Calculated properties

## amorphous InGaZnO4 of low density (5.53 g/cm³), O atom (bonded to 1 In, 2 Ga and 1 Zn at 1.88 to 2.16 Å), defect-free, quenched sample 3
r2SCAN results
remark: such values missed their lab check; a learned potential made the glass
¹⁷O NMR quadrupolar coupling parameter C_Q: 2.25 MHz
η (EFG): 0.58